Computed values

Formula & Space group & Case & Method & Remark & Result \\
\hline
gas-phase reaction GaI3 + H2S → GaI2(SH) + HI & - & - & r2SCAN-D4//PBE0-D3(BJ) & not checked against measurements & enthalpy change of the reaction at 298 K 33.0 kJ/mol \\
second transition state in the aqueous cleavage of the Ga-As bond of Ga(OH)2(H2O)-AsH2 (a cluster model of GaAs) by acetic acid & - & 3 further explicit waters, etchant at 1 mol/L, a path on which the metal first binds the new group; at this point: Ga-O forms and H transfer & ωB97M-V/SMD//B3LYP-D4 & - & Ga–As(leaving group) Wiberg bond index 0.68; central Ga atomic charge (IAO) 1.18 e; IAO partial charge of the leaving arsenic atom 0.40 e; WBI(Ga–O, forming) 0.07 \\
a-InGaO (In:Ga = 1:5) & - & Ga atom (bonded to 5 O at 1.89 to 2.14 Å), defect-free, quenched sample 2 & LAK on r2SCAN geometries & such values missed their lab check; a learned potential made the glass & quadrupole interaction constant C_Q of the ⁷¹Ga nucleus -20.6 MHz \\
N-for-O substitution in amorphous In-Zn oxide with 1 In to every 2 Zn & - & at an O site originally bonded to Zn at 1.93 Å, Zn at 2.07 Å, Zn at 2.07 Å, Zn at 2.15 Å, Zn at 2.16 Å & HISS & a learned potential made the glass; not checked against measurements, and a related check on crystals missed; one site in one model & reaction energy for filling the oxygen vacancy with ½N$_2$ (charge state 0 → -1, Fermi level at the CBM, negative if favorable) -0.35 eV; reaction energy for filling the oxygen vacancy with ½N$_2$ (charge state +2 → -1, Fermi level at the CBM, negative if favorable) 0.76 eV \\
oxygen interstitial defect in amorphous In-Ga-Zn oxide of metal composition In:Ga:Zn = 3:2:1 & - & at a site where it rests at charge 0 as a peroxide ion, with O bonded to Ga at 1.93 Å, In at 2.28 Å, and O bonded to In at 2.25 Å & HISS & a learned potential made the glass; not checked against measurements, and a related check on crystals missed; a single hole may be bound too weakly; one site in one model; includes a lasting rearrangement of the glass; a lower form of another sort isn't counted & (0/−) level's depth below the conduction band minimum 0.27 eV; (0/−) level relative to the valence band maximum 3.17 eV \\
Cu & Fm-3m & intrinsic stacking fault on (111), under 2% tensile biaxial strain in the plane & PBEsol on r2SCAN geometries & not checked against measurements & planar fault energy 54.3 mJ/m² \\
adsorbate-free Mo (110) facet & - & Ti atom (bonded to 4 N, and to Mo of the surface) of intact adsorbed Ti(NMe2)4, coverage 0.89 per nm² & r2SCAN+rVV10 & - & distance from Ti to its nearest bonded N neighbour 1.96 Å; max. Ti-N bond distance 2.12 Å; Ti(adsorbate)-Mo(surface) bond distance 2.85 Å; height relative to the topmost heavy atom of the surface before adsorption 2.6 Å \\
the gas-phase dissociation IrHCl3 → IrCl3 + H & - & - & PBE0-D3(BJ)//ωB97X-D3(BJ) & not checked against measurements & bond dissociation energy D_0 2.59 eV \\
InGaZnO4 (R3m) with Ce on 25% of the In sites (3.1×10²¹ cm⁻³) & - & crystal with Ga and Zn in separate layers, periodic array of neutral dopants, at the undoped r2SCAN lattice, no spin-orbit coupling & HSE06 on r2SCAN geometries & not checked against measurements & folding-corrected conduction band slope dE/dk relative to the undoped band's, at the energy one electron per dopant would fill up to 1.02; Bloch spectral weight of the unfolded CB where E$_F$ would lie if each dopant donated one electron 90 %; Ce contribution to the conduction band at the energy reached by filling it with one electron per dopant 0.9 %; contribution of the replaced host atom to the conduction band before doping, at the Fermi level for one electron per dopant 5.7 % \\
α-quartz silica & - & H in an interstitial position complexed with a Mg-on-Si substitution, charge -1 & r2SCAN meta-GGA & such values missed their lab check & O 1s XPS binding energy shift from the pristine host (initial-state approximation, one atom 3.2 Å away from the defect center) -0.55 eV; O 1s XPS binding energy shift from the pristine host (initial-state approximation, one atom 3.4 Å away from the defect center) -1.10 eV; Si 2p XPS binding energy shift from the pristine host (initial-state approximation, one atom 3.5 Å away from the defect center) -1.78 eV; O 1s binding-energy shift from the defect-free crystal in the initial-state approximation (average of 2 atoms 3.5 Å from the defect center) -0.47 eV; Si 2p XPS binding energy shift from the pristine host (initial-state approximation, one atom 3.6 Å away from the defect center) -1.76 eV; O 1s XPS binding energy shift from the pristine host (initial-state approximation, one atom 3.7 Å away from the defect center) -0.51 eV \\
non-crystalline In–Ga–Zn oxide with [In]:[Ga]:[Zn] = 2:1:1 & - & O atom (neighbours In at 2.09 Å (which has 5 O), In at 2.11 Å (5 O), In at 2.19 Å (6 O); H at 2.28 Å; 2.28 Å from the defect) at an O vacancy holding two H (charge 0; as two H on metals; the missing O was bonded to 1 In, 1 Ga and 1 Zn; nearest metals Zn at 1.5 Å, Ga at 2.0 Å, In at 2.2 Å, Ga at 2.8 Å and Zn at 3.7 Å) & r2SCAN ΔSCF & not checked against measurements; a learned potential made the glass & core-electron binding energy shift ΔCEBE of O 1s from the O mean in the defect-free film -0.50 eV \\
Si(100)-(2×1), with one H on each dimer atom & - & reaction Si-H* + RuCpEt(CO)2 → Si-Et* + RuH(C5H5)(CO)2 (RuCpEt(CO)2 = dicarbonyl(cyclopentadienyl)(ethyl)ruthenium), 1.18 nm² cell, gas at 10 Pa & transition-state theory on r2SCAN+rVV10 & this method missed its lab check on sticking probabilities; a lower path may exist; with estimated vibrations & log10 of the pre-exponential factor for the reaction from the adsorbed state in s⁻¹ at 250 °C 12.8; log k (base 10, k in s⁻¹) for the surface reaction from the adsorbed state at 250 °C -6.9 \\
amorphous InGaZnO$_4$ cooled from the melt at 270 K/ps & - & In atom (neighbours O at 2.07, 2.10, 2.16 and 2.17 Å; H at 1.78 Å; nearest metal Zn at 3.14 Å; 1.78 Å from the defect) at an O vacancy holding one H (charge +1; as H on metal; the missing O was bonded to 2 In, 1 Ga and 1 Zn; nearest metals In at 2.0 Å, Zn at 2.2 Å, In at 2.8 Å, Ga at 3.3 Å and Ga at 3.5 Å) & HSE06 on r2SCAN geometries & such values missed their lab check, which had only other elements; a learned potential made the glass; includes a lasting rearrangement of the glass; the sign means little, as η is near 1 & ¹¹⁵In C_Q -253 MHz; asymmetry η$_Q$ of the quadrupole coupling tensor 0.99 \\
conversion of adsorbed CH$_3$CO and adsorbed oxygen into adsorbed CH$_2$CO and adsorbed OH on W(110) & - & - & RPBE//rev-vdW-DF2 & not checked against measurements & reaction energy at infinite separation of the adsorbed species 1.16 eV \\
iridium & Fm$\bar{3}$m & hop of a single Mg impurity into an adjacent Ir vacancy, 2.72 Å jump with fractional vector 0, 0.5, 0.5 & RPBE & not checked against measurements & energy barrier E$_b$ 0.67 eV \\
H atom transfer from adsorbed CHC to the Al-terminated Al$_3$Ta(110) surface, leaving C2* & - & - & harmonic transition-state theory on r2SCAN+rVV10//rev-vdW-DF2 & the same calculation in rev-vdW-DF2 missed its lab check on barriers & log10 of the forward rate coefficient in s⁻¹ at 200 °C 3.4; log10 of the forward rate coefficient in s⁻¹ at 300 °C 5.2; log10 of the forward rate coefficient in s⁻¹ at 400 °C 6.4; log10 of the reverse rate constant in s⁻¹ at 300 °C, per site at unit coverages 11.7 \\